Computed values

Task: estimate the revTPSS result for monoclinic SnSi3O8 (C2).
Answer: calculated direct gap Eg,dir 3.803 eV

Q: What does r2SCAN+rVV10 give for monoclinic In2Sb2Se3Te3 (Cm)?
A: The calculated direct gap Eg,dir is 0.428 eV.

Q: What does PW91 give for willemite-II trisilicon tetranitride?
A: The calculated direct gap Eg,dir is 4.208 eV.
Experiment gives Si3N4 (c (cubic), Fd-3m) a band gap of 4.8 eV.

Task: estimate the HSE06 result for MgZnHf2O6 (R3).
Answer: calculated direct gap Eg,dir 6.520 eV

Q: What does PBE give for tetragonal Ga3P2As (P-4m2) (+1.5% [100] uniaxial strain)?
A: The calculated direct gap Eg,dir is 1.263 eV.

Task: estimate the r2SCANh result for orthorhombic PbGe2Te3 (Immm).
Answer: calculated direct gap Eg,dir 0.911 eV

Q: What does PBEsol give for tetragonal HfZrSi2O8 (I-4m2) (-0.8% [100] uniaxial strain)?
A: The calculated direct gap Eg,dir is 5.215 eV.

Q: What does HSE06@PBE give for rutile tin(IV) oxide (+1.5% [001] uniaxial strain)?
A: The calculated direct gap Eg,dir is 2.615 eV.
Measurements on SnO2 (P42/mnm) find a band gap of 3.7 eV (n-type).

Task: estimate the LDA result for SnO (Pmn21).
Answer: calculated direct gap Eg,dir 1.847 eV
Measurements on SnO (P4/nmm) find a smallest direct gap of 2.27 eV.

Q: What does PBEsol give for a two-dimensional structure of InGaS2 (uniaxial ε = +1% along the shortest lattice translation)?
A: The calculated direct gap Eg,dir is 2.111 eV.

Q: What does HSE06 give for HfSi3C4 (P3m1) (at 3 GPa)?
A: The calculated direct gap Eg,dir is 1.598 eV.

Task: estimate the HSE06@PBE result for orthorhombic GaB3N3As (Pmm2) (under 2 GPa).
Answer: calculated direct gap Eg,dir 1.752 eV

Q: What does HSE06+D3(BJ) give for tetragonal silicon(IV) sulfide?
A: The calculated direct gap Eg,dir is 4.462 eV.

Task: estimate the r2SCAN result for a sheet of HfTiS2Se2 (+0.5% uniaxial strain along a shortest lattice vector).
Answer: calculated direct gap Eg,dir 0.430 eV

Task: estimate the WC result for tetragonal HfTiZr2O8 (I-42m).
Answer: calculated direct gap Eg,dir 3.623 eV

Q: What does HSE06 give for TiGeSi2O8 (Immm)?
A: The calculated direct gap Eg,dir is 3.431 eV.